Calculated properties

A Hf atom (in C10H18HfNO; bonded to O, N and 5 C, and to O of the surface) of the adsorbed product of the step O-Hf(C5H5)(NMe2)2* + iPrOH → O-Hf(C5H5)(NMe2)(OiPr)* + HNMe2 (earlier: HfCp(NMe2)3 binds at O-H and loses NMe2 as HNMe2) on (101) surface of α-cristobalite SiO2 with a single-silanol density of 4.9 nm⁻² (coverage 0.61 per nm²) was studied in r2SCAN+rVV10 (remark: the product may have lower forms), where its bond length Hf-O equals 1.95 Å, its bond length Hf-N equals 2.03 Å, its shortest bond length Hf-C equals 2.49 Å, its longest bond length Hf-C equals 2.55 Å, its bond length Hf-O (to the surface) equals 1.96 Å and its height above the adsorbate-free surface's top heavy atom equals 1.6 Å.

Within r2SCAN+rVV10, a Hf atom (in C13H17HfO; bonded to O and 10 C, and to Si of the surface) of the adsorbed product of the step Si-H* + Hf(MeCp)2Me(OMe) → Si-Hf(MeCp)2(OMe)* + CH4 on 2×1-reconstructed Si(100) slab with both atoms of every dimer singly H-terminated (coverage 0.85 per nm²) (remark: the product may have lower forms) is found to have a bond length Hf-O of 1.92 Å, a shortest bond length Hf-C of 2.46 Å, a longest bond length Hf-C of 2.54 Å, a bond length Hf-Si (to the surface) of 2.79 Å and a height above the adsorbate-free surface's top heavy atom of 3.0 Å.

A Hf atom (bonded to 4 O, and to N of the surface) of intact adsorbed Hf(OMe)4 on clean (100)-oriented TiN surface (coverage 0.86 per nm²) was studied in r2SCAN+rVV10, where its bond length Hf-O equals 2.06 Å, its bond length Hf-N (to the surface) equals 1.98 Å and its height above the adsorbate-free surface's top heavy atom equals 2.0 Å.

A Hf atom (in C13H17HfO; bonded to O and 10 C, and to O of the surface) of the adsorbed product of the step O-H* + Hf(MeCp)2Me(OMe) → O-Hf(MeCp)2(OMe)* + CH4 on hydroxylated monoclinic HfO2(-111), with 2.3 terminal OH and 2.3 bridging OH per nm² (coverage 0.76 per nm²) was studied in r2SCAN+rVV10 (remark: the product may have lower forms), where its bond length Hf-O equals 2.11 Å, its shortest bond length Hf-C equals 2.48 Å, its longest bond length Hf-C equals 2.63 Å, its bond length Hf-O (to the surface) equals 1.93 Å and its height above the adsorbate-free surface's top heavy atom equals 1.6 Å.